Simulation summary

We ran PBE+D3(BJ) on a 2D sheet of ZrHf2Se6 (P-31m) (1 layer) and found that its calculated Eg is 0.45 eV. We ran HSE06@PBE on the (100) NbTaMgO6 surface (P-421m) (9.5 Å film) and found that its calculated Eg is 4.87 eV.